With r²SCAN, we obtain for Ti6Ni7Al16 in Fm-3m, No. 225 a net magnetic moment μ of 0.0 μB per atom.
Calculations on cobalt in an interstitial position in AgPS in Pnma, No. 62 with the study of a defect (r2SCAN, against HSE06's band edges) yield a ΔEf of the defect at midgap under optimal growth conditions for its formation of 2.70 eV and an interstitial formation energy at mid-gap (elemental reference) of 0.89 eV.